DFT results

* hydroxylated anatase TiO2(001), with 4.7 terminal OH per nm², C atom (bonded to H, O and 2 C) of intact adsorbed iPrOH, coverage 0.78 per nm²: r2SCAN ΔSCF on r2SCAN+rVV10 geometries (remark: not checked against measurements; the real surface's full reconstruction is left out) core-level C 1s binding-energy shift (relative to C bonded to H, O and 2 C in gaseous iPrOH) -0.14 eV, initial-state part of the C 1s shift (relative to C bonded to H, O and 2 C in gaseous iPrOH) 1.20 eV, final-state (screening) part of the C 1s shift (relative to C bonded to H, O and 2 C in gaseous iPrOH) -1.34 eV
* clean Si(111)-2×2 with adatoms, gain peak (mostly the scissor of PH2 bonded to Si) in the infrared difference spectrum (after less before, reacting groups only, field normal to the surface, 20 cm-1 line width) of the step PH3(g) → PH2* + H* (at an adatom and the nearest rest atom (bare Si and bare Si)), slab model with a cell area of 1.5 nm²: r2SCAN+rVV10 (remark: the product may have lower forms) harmonic frequency ω 1069 1/cm
* gas-phase reaction Al(NiPr2)3 → Al(NHiPr)(NiPr2)2 + propene: ωB97M-V//PBE0-D3(BJ) (remark: not checked against measurements) ΔH$_{rxn}$ at 298 K 38.5 kJ/mol, Gibbs free energy of reaction at 298 K and 1 bar -26 kJ/mol, Gibbs free energy of reaction at 500 K and 1 bar -68 kJ/mol, Gibbs free energy of reaction at 700 K and 1 bar -109 kJ/mol
* gas-phase dissociative ionization e⁻ + c-C4H7F → C4H6F⁺ (SMILES F[C]1CCC1) + H + 2 e⁻, parent molecule: fluorocyclobutane: PBE0-D3(BJ)//ωB97X-D3(BJ) E$_{th}$ (thermochemical, 0 K) 11.13 eV
* InGaZnO4 (space group P2/m), Cr on Ga's site, Ga and Zn ordered in rows, charge 0, spin 3/2, about Cs symmetry, nucleus: Ga with 5 O at 1.86 to 2.20 Å, 3.36 Å from the atom with the most spin, mean of 2 alike: DD-PBE0 on HSE06 geometries ⁶⁹Ga quadrupolar coupling constant C$_Q$ 13.8 MHz, net unpaired spin inside the atomic Voronoi polyhedron 0.007 electrons
* elementary step Mo(NH$_3$)Br* → Mo(NH$_3$)* + Br* on β-Mo$_2$N(001) (Mo/N termination): r2SCAN+rVV10//rev-vdW-DF2 (remark: the same calculation in rev-vdW-DF2 missed its lab check) energy barrier for the surface reaction from the adsorbed initial state 0.19 eV
* (0001) surface of β-Si$_3$N$_4$ with 6.0 NH$_2$ nm⁻² and 6.0 NH nm⁻², etch step ClF3(g) → ClF2 (near the surface, with no covalent bond to it) + F (on its neighbour N), with none of the surface's bonds parted, where the ClF2 is held as an anion (the first reaction of ClF3 near the Si-N back bond of (*N)SiF3; once the site has reacted with 2 HF; the site also has a dative bond to *NH2), in-plane supercell area: 1.50 nm2: r2SCAN+rVV10 interatomic F-Cl distance in the activated complex (bond cleaved by the reaction) 1.94 angstrom, lower-bound estimate of the imaginary harmonic frequency at the transition state 28 1/cm
* 1L-MoS$_2$, one impact of a neutral 25 eV He atom, θ = 0° from the surface normal, impact parameters b$_1$ = 1.44 Å and b$_2$ = 1.89 Å (both top-layer S), T$_{slab}$ = 0 K, depth = 0 at the topmost host atom, negative above: r2SCAN molecular dynamics (remark: one trajectory, not a mean) kinetic energy (KE) of the substrate atoms at a simulation time of 0.4 fs 0.00 eV, kinetic energy (KE) of the substrate atoms at a simulation time of 2.3 fs 0.00 eV, kinetic energy (KE) of the substrate atoms at a simulation time of 4.1 fs 0.00 eV, kinetic energy (KE) of the substrate atoms at a simulation time of 6.1 fs 0.03 eV, kinetic energy (KE) of the substrate atoms at a simulation time of 7.3 fs 0.08 eV, kinetic energy (KE) of the substrate atoms at a simulation time of 8.2 fs 0.12 eV
* amorphous indium zinc oxide with an atomic In:Zn ratio of 1:3, O atom (bonded to 4 Zn; 3.34 Å from the defect) (the higher in shift of 2 such) at an O vacancy (charge 0; the missing O was bonded to 1 In and 3 Zn; nearest metals Zn at 1.7 Å, Zn at 1.8 Å, In at 2.0 Å, Zn at 2.4 Å and In at 3.3 Å): r²SCAN (remark: not checked against measurements; a learned potential made the glass; with the core hole its sign may differ) initial-state ΔBE(O 1s) vs. the O mean in the defect-free film -0.07 eV, O 1s binding energy shift in the initial-state approximation, relative to the same atom without the defect -0.07 eV
* gaseous HfCl4(SMe2), name: tetrachloro(dimethyl sulfide)hafnium: ωB97M-V without VV10//ωB97X-D3(BJ) magnitude of the dipole moment 5.59 D
* gaseous Ir(Me-amd)(C2H4), name: (N,N'-dimethylacetamidinato)(ethylene)iridium: ωB97M-V without VV10//ωB97X-D3(BJ) magnitude of the dipole moment 3.19 D
* dissociative electron capture by gaseous MoO(OH)$_2$ to form the MoO(OH)⁻ anion and neutral OH: r2SCAN-D4//ωB97X-D3(BJ) (remark: not checked against measurements; a ground state's spin is unsure) E$_{th}$ (thermochemical, 0 K) 3.57 eV